Q: What does PBEsol give for Cu1 In1 Tb1 [P-62m, #189] ((0001)-plane biaxial strain: -2.25%, cell clamped out of plane)?
A: The average nearest-neighbour interatomic distance is 2.770 Å, the d_min(In–first shell) is 2.673 Å and the maximum distance from In to its first-shell neighbors is 3.256 Å.